First-principles data

When ordered Au3In0.5Al0.5 (P4/mmm, #123) (on the lattice of Pt6InAl) is calculated with MACE-MPA-0 (machine-learned potential) (remark: without LO-TO splitting), the top zone-centre optical mode is 263 cm⁻¹.